First-principles data

Within LDA, ZnIrF6 (space group R-3) (remark: doubtful: the smearing may have much effect on the result) is found to have a magnetic moment per atom of 0.11 μB per atom. Within PBEsol, Ba2Re2Rh2As3P (space group C2) (at 4.5 GPa) is found to have a cell volume per atom of 19.9 Å³/atom. Within HSE06, monoclinic gallium(III) sulfide (biaxial ε∥ = +1.2%, (001) plane) is found to have a calculated lowest direct bandgap of 2.977 eV, a directional harmonic mean hole mass ⟨1/mh*⟩⁻¹ of 0.935 m0, a strain energy per atom of 0.184 meV/atom and a mean in-plane stress σ∥ (positive = tensile) of 0.510 GPa. Measurements on unstrained Ga2S3 (Cc) find a band gap of 3.2 eV. tetragonal Be4RbAs3 (space group P4/mmm, tetragonal) was studied in HSE06, where its formation energy from the elements equals -0.34 eV/atom. triclinic Zr2TiHfSe2Te6 (space group P1, triclinic) was studied in OFR2 (remark: doubtful: it includes the strain energy of another functional's geometry), where its formation energy from the elements equals -1.03 eV/atom. orthorhombic Na2HfF6 (sodium hexafluorohafnate) (space group Immm, orthorhombic) was studied in PBEsol, where its ρ equals 4.997 g/cm³, its mean nearest-neighbor separation equals 2.157 Å, its unit-cell parameter a equals 3.742 Å, its cell parameter along the b axis equals 5.415 Å, its c-axis lattice parameter equals 11.10 Å and its average nearest-neighbor distance at the 8-coordinate Hf site equals 2.123 Å. Within MACE-MPA-0 (machine-learned potential), cubic Cu3SrGe4O12 (space group Im-3, cubic) is found to have an aggregate compressional wave velocity VP of 7.130 km/s, a transverse elastic wave velocity in the polycrystal of 4.091 km/s and a Debye characteristic temperature from elastic data of 626.8 K. Within PBEsol, orthorhombic CoRuVSi3 (space group Pmm2, orthorhombic) is found to have a calculated E_gap of 0.00 eV. Within TASK, monoclinic Ga4Al3InAs6Bi2 (space group Cm, monoclinic) is found to have a calculated lowest direct bandgap of 0.721 eV. trigonal HfLi2Br6 (space group P-31m, trigonal) was studied in vdW-DF, where its arithmetic mean of the Voigt and Reuss shear moduli equals 7.40 GPa, its VRH-averaged elastic modulus E equals 18.77 GPa, its single-crystal elastic constant C11 equals 36.23 GPa, its single-crystal elastic constant C12 equals 10.13 GPa and its single-crystal elastic constant C13 equals 3.95 GPa. Within PET-OMat-S (machine-learned potential), Ag7Cu (space group R-3m) (-2% biaxial strain in the (0001) plane) is found to have a strain energy per atom of 6.798 meV/atom and a mean in-plane stress σ∥ (positive = tensile) of -3.409 GPa. Sr2TeSeV4O16 (space group C2/m) (+1.5% uniaxial strain along [100], other dimensions held) was studied in MACE-MPA-0+D3(BJ) (machine-learned potential), where its strain energy per atom equals 0.730 meV/atom and its stress along the uniaxial loading direction (positive for tension) equals 1.003 GPa.